r2SCAN with HSE06 band edges predicts that the hafnium diboride–indium arsenide (001) interface (remark: this method failed a lab check: a barrier's change between two contacts on one III–V crystal; this method failed a lab check: a barrier's change between two nitrides or other such compounds on Si or Ge) has an electron barrier of -0.253 eV and a hole barrier of 0.502 eV.